bulk ZnO (P63mc), etch reaction ZnO(s) + 2 HCl(g) + 2 N2H4(g) → ZnCl2(N2H4)2(g) + H2O(g) by HSE06-D3(BJ)//r2SCAN+rVV10 (remark: only r2SCAN+rVV10 has a lab check's verdict; the last uptake includes an O atom's return to its site) → net reaction energy per atom removed -2.01 eV
AgCl(100) slab, reaction Ag* + Cl* + 2 PMe3(g) → Ag vacancy + AgCl(PMe3)2(g) at a top Ag atom (originally bonded to 4 Cl), surface unit cell of 1.81 nm² by RPBE//r2SCAN+rVV10 (remark: not checked against measurements; the whole slab distorted, so it may not be the real surface) → net reaction energy per atom removed -0.86 eV
NiCl2(10-14), reaction Ni* + 2 Cl* + Hacac(g) → Ni vacancy + NiCl(acac)(g) + HCl(g) at a top Ni atom (originally bonded to 5 Cl), 1.44 nm² cell by r2SCAN+rVV10 (remark: this method missed its lab check on which materials etch) → net reaction energy per atom removed 3.10 eV
fluorinated α-Al2O3(0001) with 15.3 F/nm², reaction Al* + 3 F* + CH3OH(g) → Al vacancy + AlF2(OCH3)(g) + HF(g) at a top Al atom (originally bonded to 3 O and 3 F), surface unit cell of 1.37 nm² by RPBE//r2SCAN+rVV10 (remark: r2SCAN+rVV10 missed its lab check on which materials etch) → net reaction energy per atom removed 2.96 eV